- Mg segregated at the Σ7 (321)[-111] symmetric tilt grain boundary in fcc Ir, 0.83 nm² per solute atom: r2SCAN (remark: not checked against measurements) free-surface segregation energy from a substitutional site in bulk Ir (negative if bound) (solute left where the cleavage finds it) -0.38 eV